Calculated properties

HSE06 hybrid DFT gives a neutral Pt vacancy (site 3 of 3) in La2ScPt4Ga3 (P-4m2) (30-atom cell, from the pure elements) (remark: doubtful: it includes the strain energy of another functional's geometry) a defect formation energy of 3.0 eV.
GAM gives a neutral missing Se atom (site 7 of 8) in Sn$_{4}$PtS$_{2}$Se$_{8}$ (P3m1, trigonal) (45-atom simulation cell, with respect to the elemental phases) (remark: doubtful: it includes the strain energy of another functional's geometry) a defect formation energy of 0.5 eV.
r2SCAN+D3(BJ) predicts that PdTa$_{2}$S$_{4}$Se$_{2}$ (C2/m, monoclinic) has a volume of 20 A^3/atom.
DFT-LDA gives a neutral Sn-on-Si antisite (site 2 of 9) in Sn7Si9 (Cm) (48-atom cell, Si-rich) (remark: doubtful: it includes the strain energy of another functional's geometry) a defect formation energy of -0.5 eV.
HSE06 hybrid DFT gives the (110) surface of YZrCo2 (P4/mmm) (9.0 Å film) an E$_{vac}$ − E$_{F}$ of 3.7 eV.
HSE06 hybrid DFT gives V$_{9}$Zn$_{2}$Si$_{16}$ (P1, triclinic) (pair in the close arrangement) (remark: doubtful: it includes the strain energy of another functional's geometry) an E(pair) − E(isolated defects) of 0.148 eV.
GGA-PBEsol gives Na substituting for Ca in CaIn2Ge2 (P-3m1) (1 in 6) a DOS within ~0.4 eV of E$_{F}$ of 0.172 states/eV per atom.
GGA-PBEsol predicts that Y substituting for Pd in MoSi2-type Ti2Pd (I4/mmm) (1 in 9) has a DOS within ~0.4 eV of E$_{F}$ of 0.949 states/eV per atom.
r2SCAN meta-GGA gives the (100) surface plane of SrCaSb (I4/mmm, tetragonal) (4.8 Å thin film) an average nearest-neighbor distance ⟨d$_{NN}$⟩ of 3.213 Å, a distance between the top and bottom atomic planes of the slab of 3.998 Å and a shortest interatomic distance of 3.180 Å.
mBEEF gives the (11-20) surface of hexagonal CsVCl3 (P63/mmc) (14.4 Å film) (remark: not the ground state) an ionization energy of 3.8 eV.
vdW-DF-cx predicts that the (110) surface plane of InGa$_{2}$Sb$_{3}$ (Cmc2$_{1}$, orthorhombic) (8.6 Å thin film) has an ionization energy of 4.7 eV.
Stillinger-Weber (force field) gives the (11$\bar{2}$0) surface plane of CdZn$_{4}$S$_{2}$Te$_{3}$ (R3m, rhombohedral) (8.3 Å thin film) a surface energy γ of 0.8 J/m^2.